DFT results

bare Cu(111) with adsorbed Pd(acac)2, molecular adsorption, coverage 0.67 nm⁻² by rev-vdW-DF2 → shortest bond from adsorbate Pd to surface Cu 3.06 Å